Calculated properties

According to N12, a (100) film of MgRuGa (about 10 Å thick (on the ordered crystal's own axes), with Zn for the outermost Ga) has a DOS near EF (about ±0.2 eV) of 0.712 states/eV per atom.